Calculated properties

r2SCAN+rVV10 gives EuAcCl4 in C2/c a formation energy per atom of -2.62 eV atom⁻¹.
r2SCAN meta-GGA gives InCuPt<sub>2</sub> in No. 139 a formation energy per atom of -0.44 eV atom⁻¹.
r2SCAN meta-GGA predicts that Pt<sub>9</sub>Ti<sub>2</sub>Ge in No. 123 has a formation energy per atom of -0.69 eV atom⁻¹.
r2SCAN meta-GGA predicts that PuPaGe<sub>2</sub>O<sub>8</sub> in No. 119 has a formation energy per atom of -2.79 eV atom⁻¹.
r2SCAN+rVV10 predicts that ZnRhBa<sub>2</sub>N in No. 123 has a formation energy per atom of -0.45 eV atom⁻¹.
r2SCAN meta-GGA gives Ni9In2Ga in P4/mmm a formation energy per atom of -0.12 eV atom⁻¹.
r2SCAN+U gives Sr3NiRh2O9 in P-3m1 a formation energy per atom of -1.91 eV atom⁻¹.
r2SCAN meta-GGA gives CoY<sub>2</sub>Ca in No. 123 a formation energy per atom of -0.04 eV atom⁻¹.
r2SCAN meta-GGA predicts that RhSi<sub>4</sub>P<sub>4</sub> in No. 1 has a formation energy per atom of -0.35 eV atom⁻¹.
r2SCAN meta-GGA gives TmRh3B2 in P6/mmm, #191 a formation energy per atom of -0.79 eV atom⁻¹.
r2SCAN+rVV10 predicts that BiHgBaRb in No. 216 has a formation energy per atom of -0.73 eV atom⁻¹.
r2SCAN meta-GGA gives Rh3Ir5 in P4/mmm a formation energy per atom of -0.02 eV atom⁻¹.